Calculated properties

r²SCAN predicts that a Ga atom (bonded to 4 O; to 5 O without the defect; 2.36 Å from the defect) at an O vacancy holding two H (charge 0; as two H on metals; the missing O was bonded to 2 In and 2 Ga; nearest metals Ga at 1.8 Å, In at 2.1 Å, Ga at 2.4 Å, In at 2.5 Å and In at 3.6 Å) in a-InGaZnO$_{4}$ (cooling rate 270 K/ps) (remark: such values missed their lab check; a learned potential made the glass) has a quadrupole coupling C_Q of ⁷¹Ga of -15.1 MHz and a field-gradient asymmetry η of 0.56.